An interstitial iridium atom in wurtzite GaN [P63mc] (charge +2, spin 1/2, about Cs symmetry, nucleus: N with 1 Ir at 1.74 Å and 2 Ga at 1.90 to 2.12 Å, 1.74 Å from the atom with the most spin) was studied in DD-PBE0 on HSE06 geometries (remark: this charge is never the stable one), where its isotropic ¹⁴N hyperfine coupling a equals 9.84 MHz, its axial ¹⁴N hyperfine coupling b (A∥ = a + 2b) equals 16.4 MHz and its net spin on the atom (in its Voronoi cell) equals 0.307 electrons. Within r2SCAN on HSE06 geometries, a defect pair of carbon on the nitrogen site and carbon on the nitrogen site in wurtzite AlN (charge -1, spin 1/2, about Cs symmetry, nucleus: N with 4 Al at 1.88 to 1.92 Å, 3.08 Å from the atom with the most spin, mean of 2 alike) (remark: in a test radical the isotropic part was over 25% off the all-electron value) is found to have an isotropic ¹⁴N hyperfine coupling a of 4.43 MHz and an axial ¹⁴N hyperfine coupling b (A∥ = a + 2b) of 1.39 MHz. Rh on Si's site in beta-Si3N4 [P63/m] (charge -2, spin 3/2, about Cs symmetry, nucleus: N with 3 Si at 1.71 to 1.74 Å, 4.53 Å from the atom with the most spin) was studied in DD-PBE0 on HSE06 geometries, where its isotropic ¹⁴N hyperfine coupling a equals 1.24 MHz, its axial ¹⁴N hyperfine coupling b (A∥ = a + 2b) equals 0.22 MHz, its quadrupole coupling eQVzz/h of ¹⁴N equals -2.36 MHz and its net spin on the atom (in its Voronoi cell) equals 0.012 electrons. Within DD-PBE0 on HSE06 geometries, manganese on the boron site in c-BN (charge +2, spin 1, about Td symmetry, nucleus: N with 3 B at 1.58 Å and 1 Mn at 1.73 Å, 1.73 Å from the atom with the most spin, mean of 4 alike) is found to have an isotropic ¹⁴N hyperfine coupling a of -3.46 MHz, an axial ¹⁴N hyperfine coupling b (A∥ = a + 2b) of -2.45 MHz, a quadrupole coupling eQVzz/h of ¹⁴N of 1.26 MHz and a net spin on the atom (in its Voronoi cell) of -0.057 electrons. A defect pair of nitrogen on the oxygen site and yttrium on the lanthanum site in A-type La2O3 (charge 0, spin 1/2, on the O site with 6 La at a mean 2.73 Å, about Cs symmetry, nucleus: N with 1 Y at 2.69 Å, 5 La at 2.71 to 2.87 Å and 2 O at 3.05 Å, part of the defect and with the most spin) was studied in HSE, where its isotropic ¹⁴N hyperfine coupling a equals 13.3 MHz, its axial ¹⁴N hyperfine coupling b (A∥ = a + 2b) equals 35.7 MHz, its quadrupole coupling eQVzz/h of ¹⁴N equals 6.16 MHz, its field-gradient asymmetry η equals 0.12, its net spin on the atom (in its Voronoi cell) equals 0.896 electrons and its net s spin on the atom (in its PAW sphere) equals 0.016 electrons. A defect pair of nitrogen on the oxygen site and zinc on the indium site in bixbyite In2O3 [Ia-3] (charge +3, spin 1/2, on the In site with 6 O at a mean 2.19 Å, about C1 symmetry, nucleus: N with 2 O at 1.33 Å and 1 Zn at 1.93 Å, part of the defect and with the most spin) was studied in r2SCAN on HSE06 geometries (remark: in a test radical the isotropic part was over 25% off the all-electron value), where its isotropic ¹⁴N hyperfine coupling a equals 56.4 MHz and its axial ¹⁴N hyperfine coupling b (A∥ = a + 2b) equals 36.3 MHz. A defect pair of aluminum on the silicon site and nitrogen on the oxygen site in zircon-type ZrSiO4 (charge +3, spin 1/2, about C1 symmetry, nucleus: N with 1 O at 1.16 Å, part of the defect and with the most spin) was studied in PBEsol on HSE06 geometries, where its isotropic ¹⁴N hyperfine coupling a equals 10.3 MHz, its axial ¹⁴N hyperfine coupling b (A∥ = a + 2b) equals 37.9 MHz, its quadrupole coupling eQVzz/h of ¹⁴N equals 6.38 MHz and its net spin on the atom (in its Voronoi cell) equals 0.663 electrons. A defect pair of aluminum on the silicon site and boron on the silicon site in sinoite (Si2N2O) (charge +1, spin 3/2, about C1 symmetry, nucleus: N with 1 B at 1.59 Å, 1 Si at 1.78 Å and 1 Al at 1.89 Å, with the most spin) was studied in r2SCAN on HSE06 geometries (remark: in a test radical the isotropic part was over 25% off the all-electron value), where its isotropic ¹⁴N hyperfine coupling a equals 16.7 MHz and its axial ¹⁴N hyperfine coupling b (A∥ = a + 2b) equals 12.5 MHz.